Simulation summary

At the r²SCAN level, an extra La atom in amorphous SiOₓ with x = 1.5 (charge +1, mean over cells) (remark: the glass is a bond-switching model) shows a strain energy of the glass at the transition state of migration of 8.04 eV.